First-principles data

Formula; Case; Method; Remark; Result
(101)-oriented alpha-cristobalite SiO2 with a silanol number of 4.9 OH/nm2 (all single silanols); reaction O-H* + InEt3 → O-InEt2* + C2H6 (first ligand exchange), computational cell spanning 1.63 nm^2; transition-state theory on HSE06-D3(BJ)//r2SCAN+rVV10 with a ωB97M-V cluster correction; r2SCAN+rVV10 missed its lab check on barriers; "log10 of the rate constant of crossing the barrier in s⁻¹ (from the adsorbed state, 100 °C) 4.3; log10 of the rate constant of crossing the barrier in s⁻¹ (from the adsorbed state, 200 °C) 6.0; log10 of the rate constant of crossing the barrier in s⁻¹ (from the adsorbed state, 300 °C) 7.2; log10 of the rate constant of crossing the barrier in s⁻¹ (from the adsorbed state, 400 °C) 8.0"
Ge(110) surface with all other surface sites capped by H; "reaction PH2* + H* → PH* + H2(g) (elimination from an adsorbed fragment; the group's H leaves with the other site's H) at two bonded surface atoms (Ge-PH2 and Ge-H), 1.36 nm² simulation cell"; transition-state theory on RPBE//r2SCAN+rVV10; not checked against measurements; "log10 of the rate constant of crossing the barrier in s⁻¹ (300 °C) -1.3; log10 of the rate constant of crossing the barrier in s⁻¹ (400 °C) 1.0; log10 of the rate constant of crossing the barrier in s⁻¹ (500 °C) 2.7"
Si(100)-(2×1), with one H on each dimer atom; reaction Si-H* + Ta(NMe2)5 → Si-NMe2* + TaH(NMe2)4 (ligand's swap with surface hydrogen), 1.18 nm² cell; transition-state theory on HSE06-D3(BJ)//r2SCAN+rVV10 with a ωB97M-V cluster correction; not checked against measurements; "log10 of the rate constant of crossing the barrier in s⁻¹ (from the adsorbed state, 100 °C) -5.5; log10 of the rate constant of crossing the barrier in s⁻¹ (from the adsorbed state, 200 °C) -1.9; log10 of the rate constant of crossing the barrier in s⁻¹ (from the adsorbed state, 300 °C) 0.5; log10 of the rate constant of crossing the barrier in s⁻¹ (from the adsorbed state, 400 °C) 2.1"
amorphous Si3N4 substrate covered with NH2 at 4.3 per nm² and NH at 4.3 per nm²; "etch step (*N)SiF3 + HF(g) + NH3(g) → *NH + NH3(g) + SiF4(g) (HF breaking the last Si-N back bond, with NH3 as the proton's relay; once the site has reacted with 2 HF), four-coordinate Si site, Si-F = 1.58/1.58/1.58 Å and Si-N = 1.67 Å in the initial state, 1.67 Å bond dissociates, 1.16 nm² periodic cell"; transition-state theory on HSE06-D3(BJ)//r2SCAN+rVV10; "r2SCAN+rVV10 missed its lab check on barriers; its edge-sharing tetrahedra may be unusually reactive; one patch of a glass that a learned potential made; one site of one small amorphous model; the products lie above the transition state; the surface is metastable, as it has a lower form"; "log10 of the rate constant of crossing the barrier in s⁻¹ (from an intermediate, 25 °C) 2.5; log10 of the rate constant of crossing the barrier in s⁻¹ (from an intermediate, 250 °C) 7.0; log10 of the rate constant of crossing the barrier in s⁻¹ (from an intermediate, 600 °C) 9.4"